Simulation summary

Crystal & Case & Functional & Remark & Result \\
\hline
Ga$_2$O$_3$ in the amorphous phase & O atom (bonded to 3 Ga; 3.31 Å from the defect) at an O vacancy holding one H (charge -1; as H on metal; the missing O was bonded to 3 Ga; nearest metals Ga at 1.8 Å, Ga at 1.9 Å, Ga at 2.4 Å, Ga at 3.3 Å and Ga at 3.6 Å) & r2SCAN & such values missed their lab check; a learned potential made the glass; metals trap two of the electrons, and in HSE06 such forms are almost never as stable as charge +1 & electric quadrupole coupling constant C_Q of the O-17 nucleus 5.54 MHz; quadrupolar asymmetry 0.28 \\
a-InGaZnO (In:Ga:Zn = 1:3:2) & O atom (bonded to 1 In, 2 Ga and 1 Zn at 1.87 to 2.46 Å), pristine, quenched model 7 & LAK on r2SCAN geometries & such values missed their lab check; a learned potential made the glass & electric quadrupole coupling constant C_Q of the O-17 nucleus -2.08 MHz \\
amorphous InGaZnO4 of low density (5.53 g/cm³) & O atom (bonded to 1 In and 3 Zn at 1.92 to 2.13 Å), defect-free, quenched sample 1 & HSE06 on r2SCAN geometries & such values missed their lab check; a learned potential made the glass & electric quadrupole coupling constant C_Q of the O-17 nucleus -3.44 MHz \\
a-InGaZnO (In:Ga:Zn = 4:1:1) & O atom (bonded to 3 In and 1 Ga; 3.07 Å from the defect) at an O vacancy (charge +2; the missing O was bonded to 2 In, 1 Ga and 1 Zn; nearest metals Ga at 2.3 Å, In at 2.3 Å, In at 2.5 Å, Zn at 2.7 Å and In at 3.6 Å) & LAK on r2SCAN geometries & such values missed their lab check; a learned potential made the glass; includes a lasting rearrangement of the glass & electric quadrupole coupling constant C_Q of the O-17 nucleus 3.87 MHz \\
a-InGaZnO (In:Ga:Zn = 5:1:6) & O atom (bonded to 2 In and 2 Zn at 1.98 to 2.27 Å), pristine, quenched model 4 & LAK on r2SCAN geometries & such values missed their lab check; a learned potential made the glass & electric quadrupole coupling constant C_Q of the O-17 nucleus 2.28 MHz \\
a-InGaZnO (In:Ga:Zn = 5:1:3) & O atom (bonded to 3 In and 1 Zn; to 3 In without the defect; 3.86 Å from the defect) at interstitial H (charge -1; as a hydroxyl; nearest metals Zn at 2.4 Å, Zn at 2.4 Å, In at 2.7 Å, In at 2.7 Å and Ga at 2.7 Å) & LAK on r2SCAN geometries & such values missed their lab check; a learned potential made the glass; it may ionize in a larger cell; metals trap two of the electrons, and in HSE06 such forms are almost never as stable as charge +1 & electric quadrupole coupling constant C_Q of the O-17 nucleus 2.07 MHz \\
amorphous InZnO_x (In/Zn = 1/1) & O atom (neighbours Zn at 2.00 Å (which has 4 O), Zn at 2.03 Å (4 O), Zn at 2.07 Å (4 O), In at 2.21 Å (6 O); 3.42 Å from the defect) at an O vacancy holding one H (charge +1; as H on metal; the missing O was bonded to 1 In and 3 Zn; nearest metals Zn at 1.9 Å, In at 1.9 Å, Zn at 2.1 Å, Zn at 2.6 Å and Zn at 3.3 Å) & r2SCAN & such values missed their lab check; a learned potential made the glass & electric quadrupole coupling constant C_Q of the O-17 nucleus 2.81 MHz; quadrupolar asymmetry 0.65 \\
amorphous In-Ga-Zn oxide (In:Ga:Zn = 2:1:1) & O atom (bonded to 4 In; 3.87 Å from the defect) at interstitial H (charge -1; as a hydroxyl; nearest metals Ga at 2.4 Å, In at 2.7 Å, In at 2.7 Å, In at 2.8 Å and In at 2.8 Å) & r2SCAN & such values missed their lab check; a learned potential made the glass; metals trap two of the electrons, and in HSE06 such forms are almost never as stable as charge +1 & electric quadrupole coupling constant C_Q of the O-17 nucleus 2.63 MHz; quadrupolar asymmetry 0.41 \\
amorphous InGaO_x (In/Ga = 1/2) & O atom (bonded to 1 In and 2 Ga; 3.27 Å from the defect) at interstitial H (charge +1; as a hydroxyl; nearest metals Ga at 2.5 Å, Ga at 2.5 Å, Ga at 2.7 Å, Ga at 3.3 Å and Ga at 3.5 Å) & r2SCAN & such values missed their lab check; a learned potential made the glass & electric quadrupole coupling constant C_Q of the O-17 nucleus 5.00 MHz; quadrupolar asymmetry 0.22 \\
amorphous InGaO_x (In/Ga = 2/1) & O atom (bonded to 2 In and 1 Ga; 2.67 Å from the defect) at interstitial H (charge -1; as H on metal; nearest metals In at 1.9 Å, In at 1.9 Å, Ga at 2.5 Å, Ga at 2.6 Å and In at 3.2 Å) & HSE06 on r2SCAN geometries & such values missed their lab check; a learned potential made the glass; usually not the lowest form at this charge; includes a lasting rearrangement of the glass & electric quadrupole coupling constant C_Q of the O-17 nucleus 4.73 MHz \\
amorphous InZnO_x (In/Zn = 1/2) & O atom (bonded to 2 In and 2 Zn; 2.78 Å from the defect) at an O vacancy holding two H (charge +2; as one H on metal and a hydroxyl; the missing O was bonded to 2 In and 2 Zn; nearest metals Zn at 1.9 Å, In at 2.0 Å, In at 2.3 Å, Zn at 3.0 Å and Zn at 3.5 Å) & HSE06 on r2SCAN geometries & such values missed their lab check; a learned potential made the glass; the sign means little, as η is near 1 & electric quadrupole coupling constant C_Q of the O-17 nucleus 1.76 MHz \\
amorphous InZnO_x (In/Zn = 1/3) & O atom (bonded to 1 In and 3 Zn; 3.10 Å from the defect) at an O vacancy (charge +2; the missing O was bonded to 2 In and 2 Zn; nearest metals Zn at 1.8 Å, Zn at 2.4 Å, In at 2.6 Å, Zn at 2.6 Å and In at 2.7 Å) & r2SCAN & such values missed their lab check; a learned potential made the glass & electric quadrupole coupling constant C_Q of the O-17 nucleus -0.90 MHz; quadrupolar asymmetry 0.82 \\